Computed values

## BaGePd (space group P2_13, no. 198)
r²SCAN results
cell volume per atom: 26.3 A^3/atom

## potassium aluminate (KAlO2) (space group Fd-3m, no. 227), (111)-oriented surface
r²SCAN results
ionisation energy: 3.63 eV

## β-tantalum oxynitride (space group P2_1/c, no. 14)
r2SCAN+rVV10 with independent particles and HSE06's gap results
Vd: 16.8
polarization anisotropy of the absorption onset: 0.24 eV
high-frequency dielectric constant ε∞ in the independent-particle approximation: 7.19
photovoltaic efficiency limit for an absorber thickness of 500 nm: 1.4 %
optical absorption coefficient α at 589 nm: 0.00 per μm

## karrooite (magnesium dititanate) (space group Cmcm, no. 63)
HSE results
theoretical minimum direct band gap: 4.58 eV
density: 3.68 g/cm3
formation energy ΔEcp relative to the most competing phases: -9 meV/atom
expt.: band gap 3.4 eV (pseudobrookite), density 3.58 g/cm³